DFT results

## amorphous In-Ga-Zn oxide (In:Ga:Zn = 1:3:2), Zn atom (bonded to 5 O; 3.43 Å from the defect) at interstitial H (charge -1; as H on metal; nearest metals Ga at 1.6 Å, Zn at 1.8 Å, Ga at 3.0 Å, Ga at 3.3 Å and Zn at 3.4 Å)
LAK on r2SCAN geometries results
remark: such values missed their lab check; a learned potential made the glass; usually not the lowest form at this charge
quadrupole coupling C_Q of ⁶⁷Zn: -13.8 MHz

## SF6 on the hydroxylated (0001) face of alpha-phase Al2O3 bearing 15.3 bridging OH nm⁻², molecular adsorbate, areal density 0.73 nm⁻²
rev-vdW-DF2//r2SCAN+rVV10 results
remark: not checked against measurements
adsorption energy (negative if bound): -0.20 eV